An O atom (bonded to 2 In, 1 Ga and 1 Zn; 3.23 Å from the defect) at an O vacancy (charge +2; the missing O was bonded to 3 In; nearest metals In at 2.3 Å, In at 2.6 Å, In at 2.7 Å, Ga at 2.8 Å and Ga at 3.1 Å) in a-InGaZnO₄ model prepared by cooling at 3 K/ps was studied in LAK on r2SCAN geometries (remark: such values missed their lab check; a learned potential made the glass), where its C_Q (e²qQ/h) of ¹⁷O equals 2.65 MHz.